Computed values

crystal & space group & system & observed & method & remark & result \\
\hline
CV2 & P-3m1 & +3% uniaxial strain along [0001], other dimensions held & - & HSE12 & - & min. optical phonon freq. at Γ (imag. as negative) 167.6 1/cm \\
Pb6S3Se2Te & C2/m & - & - & DFT-r2SCAN & - & cell length a 18.92 angstrom; b-axis lattice constant 4.340 angstrom; lattice parameter c 8.681 angstrom; ρ_calc 7.781 g/cc; avg. NN distance r_NN 3.010 angstrom; conventional-cell β 103.3 ° \\
Cs1 Na2 S3 Sb1 Se1 & Cm & - & - & DFT-PBEsol & - & min. optical phonon freq. at Γ (imag. as negative) 42.86 1/cm; mean high-frequency relative permittivity 4.199; direction-averaged n(0) 2.049 \\
Hf2 In3 Mg6 Zr1 & C2/m & - & - & DFT-r2SCAN & - & min. optical phonon freq. at Γ (imag. as negative) 76.72 1/cm \\
Mg2 S1 Se4 Zn3 & R3m & - & - & r2SCAN+D3(BJ) & - & average electron effective mass 0.18 m₀ \\
3R-YCuO₂ & - & -1% (112̄0) biaxial strain & - & r2SCAN+SOC & - & theoretical minimum direct band gap 2.893 eV \\
Mg1 Pb1 Sb4 Si2 & I4̄ & lattice fixed to that of MgCdSi₂Sb₄ & - & DFT-PBEsol & - & avg. NN distance r_NN 2.614 angstrom; average distance from the Pb site to its 4 nearest neighbors 2.971 angstrom \\
Ni2GaSb & P-6m2 & - & - & PET-OMat-S (machine-learned potential) & - & formation enthalpy -0.26 eV per atom \\
O3 Y2 & Pbcn & at 15 GPa & O3 Y2 (Ia-3) at ambient pressure: band gap = 5.6 eV (approximate value) & DD-r2SCANH & - & theoretical minimum direct band gap 7.233 eV \\
SrCo3AlGa & P63/mmc & - & - & DFT-HSE06 & doubtful & formation enthalpy -0.23 eV per atom \\
Ge2 Si1 Sn1 & Pmm2 & at 3 GPa & - & GFN1-xTB (tight binding) & - & volume 24.6 Å^3/atom \\
Al2 C1 S1 & I4̄2d & - & - & DFT-PBEsol & - & Hill-averaged shear modulus G_H 66.64 GPa; Young's modulus (Voigt–Reuss–Hill average) 168.0 GPa; elastic tensor component C11 174.5 GPa; elastic tensor component C12 85.40 GPa; elastic tensor component C13 90.61 GPa \\
Co2 Ga2 Ge1 & P3̄m1 & - & - & DFT-HSE06 & - & theoretical E_g 0.00 eV \\
C1 Sn13 & I4̄m2 & - & - & DFT-PBEsol & - & volume 31.7 Å^3/atom \\
As1 In5 P1 Sb3 & Imm2 & - & - & N12 & doubtful: it includes the strain energy of another functional's geometry & formation enthalpy -0.06 eV per atom \\
Ga1 In1 Y1 & P3m1 & - & - & AM05 & - & formation enthalpy -0.54 eV per atom \\